Calculated properties

Compound	System	Method	Remark	Average atoms-in-molecules (AIM) charge per cation in cation layer 7 [e]	Average atoms-in-molecules (AIM) charge per cation in cation layer 8 [e]
shorted metal-ferroelectric-metal structure of Pca2_1 Hf$_{0.5}$Zr$_{0.5}$O$_2$(001) with Ti-terminated TiN(111) as top and bottom electrodes	8 cation planes thick, ordered alloy, rock-salt TiN strained to fit the film, abrupt single-domain model, polarization counted from cubic fluorite, with Pt in place of the metal of the electrode's first plane at its top interface, polarized toward the top interface, planes counted from the interface that the polarization points away from	r2SCAN+rVV10	not checked against measurements; an electrode reconstructed	2.67	2.46